DFT results

trigonal Se10 Sn3 V2 (P-3m1), at 2 GPa | HLE17 | calculated bandgap: 0.0 eV
monoclinic Cu1 Pd2 Sn4 (C2/m) | optPBE-vdW | calculated bandgap: 0.0 eV